With r2SCAN with HSE06 band edges, we obtain for a Ti dopant on an Y site in orthorhombic yttrium(III) fluoride (in the growth that favours it most) (remark: further charges may be stable) a charge-state 0 formation energy (EF at the VB maximum) of 0.92 eV.

With r2SCAN with HSE06 band edges, we obtain for Sn on Sb's site in Sr2Sb2O2Se3 (C2/m) (in the growth that favours it most) (remark: By its imaginary polar vibration the perfect crystal would distort at 0 K, and these numbers are for the undistorted form) a charge-state 0 formation energy (EF at the VB maximum) of 0.62 eV and a charge-state -1 formation energy (EF at the VB maximum) of 0.62 eV.

Calculations on Mg on Cu's site in Cu3N (Pm-3m) (in equilibrium with the phases into which the crystal would decompose) with r2SCAN with HSE06 band edges (remark: further charges may be stable) yield a charge-state +1 formation energy (EF at the VB maximum) of -0.02 eV.

With r2SCAN with HSE06 band edges, we obtain for a Ca-on-Mg antisite in CaMg3GeN4 (No. 8) (site 2a at 0.79 0 0.15, in equilibrium with the phases into which the crystal would decompose) a charge-state 0 formation energy (EF at the VB maximum) of 0.67 eV.